reaction Cu(acac)2(g) + 1/2 (CH3)2NNH2(g) → Cu(s) + 4/3 Hacac(g) + 2/3 CH3CCH(g) + 2/3 CH2CO(g) + 1/2 CH2NH(g) + 1/2 HCN(g) + 2/3 H2O(g), Hacac: acetylacetone (enol), acac: acetylacetonate; ωB97M(2) with measured sublimation enthalpies (remark: the same calculation in ωB97M-V missed its lab check); reaction enthalpy at 298 K: 1.81 eV
reaction Ni(Me-amd)2(g) + 15 O3(g) → Ni(s) + 4 CO2(g) + 4 HCN(g) + 15 O2(g) + 7 H2O(g), Me-amd: N,N'-dimethylacetamidinate; ωB97M(2) with measured sublimation enthalpies (remark: the same calculation in ωB97M-V missed its lab check); reaction enthalpy at 298 K: -56.23 eV